Simulation summary

optB88-vdW run on TiWCrC3 (space group P3m1) finished: net moment = 0.32 μB per atom
HSE06 run on Al2BiSb (space group No. 122), on the lattice of Ga2SbBi finished: calculated smallest direct gap = 1.259 eV